DFT results

Calculations on ZrO₂, tetragonal, S.G. P42/nmc, cation sites 9.38% Ga and 9.38% V (σ = 0, single SQS configuration, Zr₂₆Ga₃V₃O₆₄) with r²SCAN+rVV10 (remark: the tetragonal cell is distorted, and is tetragonal only on average) yield a mean Born dynamical charge of Ga of 3.35 e, a mean Born dynamical charge of Zr of 5.43 e, a mean Born dynamical charge of V of 5.44 e and a mean Born dynamical charge of O of -2.62 e.